compound, symmetry, case, method, density of states within about 0.4 eV of the Fermi level [states/eV per atom]
Ti2NbAl3, P-3m1, "Ta substituting for Nb, 1 in 6", DFT (PBEsol), 0.680
rock-salt TaC, #225, "Ta-site Zr (Zr_Ta), 1 in 27", r2SCAN+SOC, 0.299